Simulation summary

Nb6Si2CN3 in #38 was studied in GGA-PBE (remark: doubtful: the cell and its end members may not have kept one structure), where its energy of mixing from Nb2CN and Nb2SiN in the Amm2 structure equals 161.4 meV/atom.